First-principles data

monoclinic Zr<sub>2</sub>NiGe (space group #11) | SevenNet-0 (machine-learned potential) (remark: doubtful: it relaxed to a cell whose proportions differ from the given one's by over 8%) | bulk modulus B<sub>0</sub> 130 GPa